Computed values

formula  symmetry  system  method  bulk modulus B [GPa]
CaIn$_2$As  No. 123  -  r2SCAN meta-GGA  44
Sb2Au2Sn  P3m1  -  PET-MAD-S 1.6 (machine-learned potential)  61
ordered ZrBr$_{2.5}$Cl$_{0.5}$  No. 38  -  rVV10  14
TiFe$_4$In  No. 216  -  PET-OMat-S (machine-learned potential)  102
WPd$_3$  No. 223  same cell size and shape as WNi$_3$  EAM (force field)  601
ScInGa$_2$O$_6$  No. 44  -  DFT (PBEsol)  190
BaCdBiF  No. 129  -  DFT (PBEsol)  40
Ni$_4$FeAl$_5$  No. 123  -  MACE-MPA-0 (machine-learned potential)  172
TiIr$_7$  No. 225  -  PET-OMat-S (machine-learned potential)  311
Fe4PtNi5  C2/m  -  EAM (force field)  160
InB$_5$AsSb$_5$  No. 156  -  SevenNet-l3i5 (machine-learned potential)  62
SiZr$_2$N  No. 71  -  MACE-MPA-0 (machine-learned potential)  177
NbPt3  Pm-3m  -  DFT (PBEsol)  281
SrB$_6$  No. 221  -  DFT-LDA  161
Pd2InPb3  Fmm2  -  DFT (PBEsol)  81
Mg2Cd4Se4TeS  Cm  -  PET-OMat-S (machine-learned potential)  44